With GGA-PBEsol, we obtain for SiC in P63mc (4H polytype, in shear on (10-11) along [-12-10], other stresses relaxed) (remark: not checked against measurements) an engineering shear strain at the peak stress of 28 %. With r2SCAN meta-GGA, we obtain for AlRu in Pm$\bar{3}$m, No. 221 (under (123)[11$\bar{1}$] shear, all other stress components relaxed) (remark: not checked against measurements; run without spin, though a magnetic state lies lower at the highest stress; in r2SCAN an instability sets in before the peak) an engineering shear strain at the peak stress of 26 %. With RPBE, we obtain for Pd in Fm$\bar{3}$m, No. 225 (under (111)[1$\bar{1}$0] shear, all other stress components relaxed) (remark: not checked against measurements) an engineering shear strain at the peak stress of 17.5 %. Calculations on NbLiO$_3$ in R3c, No. 161 (LiNbO$_3$ structure, sheared on the (01$\bar{1}$2) plane in the [01$\bar{1}$$\bar{1}$] direction, all other stresses zero) with r2SCAN meta-GGA (remark: not checked against measurements; the functionals may not fail in the same way) yield an engineering shear strain at the peak stress of 15.8 %. Calculations on SiO$_2$ in P3$_1$21, No. 152 (α-quartz structure, (0001)[$\bar{1}$2$\bar{1}$0] shear, all other stress components relaxed) with r2SCAN meta-GGA (remark: not checked against measurements; the functionals may not fail in the same way; the indices depend on the axes' setting, which may be turned 180° about c from the usual one; in r2SCAN an instability sets in before the peak; the crystal gives way abruptly) yield an engineering shear strain at the peak stress of 14.4 %. With r2SCAN meta-GGA, we obtain for W in Im$\bar{3}$m, No. 229 (under (110)[1$\bar{1}$0] shear, all other stress components relaxed) (remark: not checked against measurements) an engineering shear strain at the peak stress of 15.8 %. Calculations on BAs in F$\bar{4}$3m, No. 216 (under (111)[11$\bar{2}$] shear, all other stress components relaxed) with r2SCAN meta-GGA (remark: not checked against measurements; another distortion may set in much earlier) yield an engineering shear strain at the peak stress of 42 %. Calculations on Ga$_2$O$_3$ in C2/m, No. 12 (β-Ga₂O₃ prototype, setting b < c < a, β = 104°, shear in the (100)[010] slip system, other σ$_{ij}$ = 0) with GGA-PBEsol (remark: not checked against measurements; the functionals may not fail in the same way; in r2SCAN an instability sets in before the peak; the crystal gives way abruptly) yield an engineering shear strain at the peak stress of 16.6 %. Calculations on ZnO in P6$_3$mc, No. 186 (wurtzite phase, under pure shear stress on the (10$\bar{1}$0) plane in the [$\bar{1}$2$\bar{1}$0] direction) with RPBE (remark: not checked against measurements) yield an engineering shear strain at the peak stress of 26.2 %. Calculations on TiN in Fm-3m (in shear on (110) along [1-10], other stresses relaxed) with RPBE (remark: not checked against measurements; in r2SCAN an instability sets in before the peak) yield an engineering shear strain at the peak stress of 21 %. With GGA-PBEsol, we obtain for MoSi$_2$ in I4/mmm, No. 139 (C11b phase, pure shear stress on the (010) plane in the [100] direction) (remark: not checked against measurements; in r2SCAN an instability sets in before the peak) an engineering shear strain at the peak stress of 28 %. Calculations on InP in F$\bar{4}$3m, No. 216 (under (001)[110] shear, all other stress components relaxed) with RPBE (remark: not checked against measurements) yield an engineering shear strain at the peak stress of 29.9 %. Calculations on GaN in P6$_3$mc, No. 186 (wurtzite phase, under pure shear stress on the (10$\bar{1}$0) plane in the [$\bar{1}$2$\bar{1}$0] direction) with GGA-PBEsol (remark: not checked against measurements) yield an engineering shear strain at the peak stress of 28 %. Calculations on MgO in Fm-3m (in shear on (110) along [001], other stresses relaxed) with r2SCAN meta-GGA (remark: not checked against measurements; in r2SCAN an instability sets in before the peak) yield an engineering shear strain at the peak stress of 33.8 %. Calculations on ZrB2 in P6/mmm (AlB2-type structure, in shear on (11-22) along [-1-123], other stresses relaxed) with r2SCAN meta-GGA (remark: not checked against measurements) yield an engineering shear strain at the peak stress of 31.5 %. Calculations on Ta in Im-3m (in shear on (123) along [11-1], other stresses relaxed) with r2SCAN meta-GGA (remark: not checked against measurements; the functionals may not fail in the same way) yield an engineering shear strain at the peak stress of 9.6 %. With RPBE, we obtain for Ti in P6$_3$/mmc, No. 194 (under (10$\bar{1}$0)[$\bar{1}$2$\bar{1}$0] shear, all other stress components relaxed) (remark: not checked against measurements; in r2SCAN the structure is unstable, or nearly so, even before it's strained; sensitive to the electronic smearing; earlier instabilities weren't tested) an engineering shear strain at the peak stress of 10.5 %. With GGA-PBEsol, we obtain for WC in P-6m2 (WC-type structure, in shear on (0001) along [1-100], other stresses relaxed) (remark: not checked against measurements) an engineering shear strain at the peak stress of 15.7 %. Calculations on TiSi$_2$ in Fddd, No. 70 (C54, lattice parameters b < a < c, pure shear stress on (001) in the [010] direction) with r2SCAN meta-GGA (remark: not checked against measurements; in r2SCAN an instability sets in before the peak) yield an engineering shear strain at the peak stress of 24.5 %. Calculations on BaTiO3 in P4mm (tetragonal perovskite structure, in shear on (010) along [100], other stresses relaxed) with r2SCAN meta-GGA (remark: not checked against measurements; in r2SCAN the structure is unstable, or nearly so, even before it's strained; earlier instabilities weren't tested; the crystal gives way abruptly) yield an engineering shear strain at the peak stress of 22.8 %. With r2SCAN meta-GGA, we obtain for Ge in Fd-3m (in shear on (110) along [1-10], other stresses relaxed) (remark: not checked against measurements) an engineering shear strain at the peak stress of 31.5 %. With GGA-PBEsol, we obtain for GaAs in F$\bar{4}$3m, No. 216 (under (001)[100] shear, all other stress components relaxed) (remark: not checked against measurements) an engineering shear strain at the peak stress of 26.4 %.